bare TiN(100), surface Ti atom (bonded to 5 N, and to F of the adsorbate; 0.1 Å above the adsorbate-free surface's top heavy atom; one of 2 alike) beside reacted XeF2 (split into Xe (on Ti) and 2 × F (on Ti)), coverage 0.86 per nm²
functional: r2SCAN ΔSCF on r2SCAN+rVV10 geometries
remark: its lab check passed, but had no case like this; its calibration, in a metal, may not carry over; other products may be lower
Ti 2p3/2 core-level binding energy relative to E_F (calibrated against one experimental peak): 455.65 eV

TiSi₂(001) (Strukturbericht C54, clean surface), surface Ti atom (bonded to H and 8 Si; level with the adsorbate-free surface's top heavy atom) beside reacted SiHMe3 (split into C3H9Si (on Si and Ti) and H (on Si and Ti)), coverage 0.64 per nm²
functional: RPBE ΔSCF on r2SCAN+rVV10 geometries
remark: its lab check passed, but had no case like this; the thin slab distorts; the surface is metastable, as it has a lower form; its calibration, in a metal, may not carry over; other products may be lower
Ti 2p3/2 core-level binding energy relative to E_F (calibrated against one experimental peak): 453.84 eV